Simulation summary

When a defect pair of Sb on a lattice site and interstitial C in c-elemental silicon (N↑ − N↓ equivalent to 0 μB at q = +1 and 1 μB at q = 0) is calculated with HISS (remark: other motions may carry the capture; such barriers missed their lab check, and real ones can be far lower), the activation barrier for capture of an electron at charge +1, Marcus model is 0.23 eV.
When a defect pair of Al substituting for Y and Hf substituting for Y in cubic yttrium sesquioxide (charge state -1, C1 symmetry) is calculated with RPBE at r2SCAN's lattice, the average distance between the defect Al atom and 2 neighboring O atoms is 1.802 Å.